Calculated properties

We ran PBEsol+DMFT on Cu₂GaMnSe₄ [No. 121] and found that its maximum dynamically screened moment of a d shell in the paramagnetic state is 4.238 μ_B and its largest unscreened (instantaneous) d-shell local moment is 4.314 μ_B.
When Pt₇V₅ [No. 12] is calculated with PBEsol+DMFT, the maximum dynamically screened moment of a d shell in the paramagnetic state is 0.432 μ_B, the largest unscreened (instantaneous) d-shell local moment is 1.931 μ_B and the ratio of the quasiparticle effective mass to the band mass is 1.319.
When Co₄RuW [No. 216] is calculated with PBEsol+DMFT, the maximum dynamically screened moment of a d shell in the paramagnetic state is 0.443 μ_B, the largest unscreened (instantaneous) d-shell local moment is 1.548 μ_B and the ratio of the quasiparticle effective mass to the band mass is 1.596.
When NbIr [P4/mmm] (-1.6% biaxial strain in the (100) plane) is calculated with PBEsol+DMFT, the maximum dynamically screened moment of a d shell in the paramagnetic state is 0.130 μ_B, the largest unscreened (instantaneous) d-shell local moment is 1.712 μ_B and the ratio of the quasiparticle effective mass to the band mass is 1.073.
When FeSnY₃ [No. 221] is calculated with PBEsol+DMFT, the maximum dynamically screened moment of a d shell in the paramagnetic state is 0.164 μ_B, the largest unscreened (instantaneous) d-shell local moment is 1.640 μ_B and the ratio of the quasiparticle effective mass to the band mass is 1.076.
We ran PBEsol+DMFT on Ni₂PdY₄Zn [No. 166] and found that its maximum dynamically screened moment of a d shell in the paramagnetic state is 0.098 μ_B, its largest unscreened (instantaneous) d-shell local moment is 1.016 μ_B and its ratio of the quasiparticle effective mass to the band mass is 1.150.
When La₂NiO₄ [No. 139] is calculated with PBEsol+DMFT, the maximum dynamically screened moment of a d shell in the paramagnetic state is 1.824 μ_B and the largest unscreened (instantaneous) d-shell local moment is 1.879 μ_B.
We ran PBEsol+DMFT on Pt₂Se₃Te₃Ti [No. 156] and found that its maximum dynamically screened moment of a d shell in the paramagnetic state is 0.232 μ_B, its largest unscreened (instantaneous) d-shell local moment is 1.522 μ_B and its ratio of the quasiparticle effective mass to the band mass is 1.201.
When TiRuAl2 [F-43m] is calculated with PBEsol+DMFT, the maximum dynamically screened moment of a d shell in the paramagnetic state is 0.038 μ_B and the largest unscreened (instantaneous) d-shell local moment is 1.615 μ_B.
When bcc chromium ((001) biaxial strain, ε = -0.5%) is calculated with PBEsol+DMFT, the maximum dynamically screened moment of a d shell in the paramagnetic state is 0.118 μ_B, the largest unscreened (instantaneous) d-shell local moment is 1.922 μ_B and the ratio of the quasiparticle effective mass to the band mass is 1.238.
We ran PBEsol+DMFT on MoN₃VZr [No. 44] and found that its maximum dynamically screened moment of a d shell in the paramagnetic state is 0.218 μ_B, its largest unscreened (instantaneous) d-shell local moment is 1.716 μ_B and its ratio of the quasiparticle effective mass to the band mass is 1.169.
When AlBi₂FeO₆ [No. 123] is calculated with PBEsol+DMFT, the maximum dynamically screened moment of a d shell in the paramagnetic state is 4.629 μ_B and the largest unscreened (instantaneous) d-shell local moment is 4.662 μ_B.
When Co₄CuNi₃ [No. 10] (ε_[010] = +1%, uniaxial) is calculated with PBEsol+DMFT, the maximum dynamically screened moment of a d shell in the paramagnetic state is 1.035 μ_B, the largest unscreened (instantaneous) d-shell local moment is 1.667 μ_B and the ratio of the quasiparticle effective mass to the band mass is 2.416.
We ran PBEsol+DMFT on CuFeSi [No. 63] and found that its maximum dynamically screened moment of a d shell in the paramagnetic state is 0.827 μ_B, its largest unscreened (instantaneous) d-shell local moment is 1.874 μ_B and its ratio of the quasiparticle effective mass to the band mass is 2.140.
When Cr₂PdS₆ [No. 162] (under 2 GPa) is calculated with PBEsol+DMFT, the maximum dynamically screened moment of a d shell in the paramagnetic state is 2.422 μ_B and the largest unscreened (instantaneous) d-shell local moment is 2.855 μ_B.
When Sr₂FeNbO₆ (strontium iron niobate) [No. 12] is calculated with PBEsol+DMFT (remark: not the ground state), the maximum dynamically screened moment of a d shell in the paramagnetic state is 4.666 μ_B and the largest unscreened (instantaneous) d-shell local moment is 4.698 μ_B.
We ran PBEsol+DMFT on Br₃CoCs [No. 221] (remark: not the ground state) and found that its maximum dynamically screened moment of a d shell in the paramagnetic state is 2.926 μ_B and its largest unscreened (instantaneous) d-shell local moment is 2.940 μ_B.
When Co₂PdPt [No. 129] is calculated with PBEsol+DMFT, the maximum dynamically screened moment of a d shell in the paramagnetic state is 1.533 μ_B, the largest unscreened (instantaneous) d-shell local moment is 1.870 μ_B and the ratio of the quasiparticle effective mass to the band mass is 3.302.
We ran PBEsol+DMFT on 1T-niobium disulfide and found that its maximum dynamically screened moment of a d shell in the paramagnetic state is 0.168 μ_B, its largest unscreened (instantaneous) d-shell local moment is 1.675 μ_B and its ratio of the quasiparticle effective mass to the band mass is 1.116.
We ran PBEsol+DMFT on MgNi₇ [No. 225] ((001) biaxial strain, ε = -0.5%) and found that its maximum dynamically screened moment of a d shell in the paramagnetic state is 0.261 μ_B, its largest unscreened (instantaneous) d-shell local moment is 1.028 μ_B and its ratio of the quasiparticle effective mass to the band mass is 2.124.
When COV₂ [No. 194] ([0001]–[1-100] shear strain: +1.2%) is calculated with PBEsol+DMFT, the maximum dynamically screened moment of a d shell in the paramagnetic state is 0.196 μ_B, the largest unscreened (instantaneous) d-shell local moment is 1.767 μ_B and the ratio of the quasiparticle effective mass to the band mass is 1.335.
When Hf₂NbS₁₀Zr₂ [No. 156] (under 1.5 GPa) is calculated with PBEsol+DMFT, the maximum dynamically screened moment of a d shell in the paramagnetic state is 0.270 μ_B, the largest unscreened (instantaneous) d-shell local moment is 1.690 μ_B and the ratio of the quasiparticle effective mass to the band mass is 1.194.
When V2InO6 [C2/m] (+2.25% biaxial strain in the (001) plane) is calculated with PBEsol+DMFT, the maximum dynamically screened moment of a d shell in the paramagnetic state is 0.455 μ_B, the largest unscreened (instantaneous) d-shell local moment is 1.494 μ_B and the ratio of the quasiparticle effective mass to the band mass is 1.747.
We ran PBEsol+DMFT on Mo₃S₂Se₆V [No. 156] and found that its maximum dynamically screened moment of a d shell in the paramagnetic state is 0.540 μ_B, its largest unscreened (instantaneous) d-shell local moment is 1.910 μ_B and its ratio of the quasiparticle effective mass to the band mass is 1.338.